DFT results

WSi3O8 (space group Immm) / HSE06 (remark: doubtful: it includes the strain energy of another functional's geometry) / energy of mixing from SiO2 and WO2 in the P42/mnm structure: 177.0 meV/atom
tetragonal WSiO4 (space group I41md) / r²SCAN+rVV10 (remark: doubtful: it includes the strain energy of another functional's geometry) / energy of mixing from SiO2 and WO2 in the P42/mnm structure: 177.9 meV/atom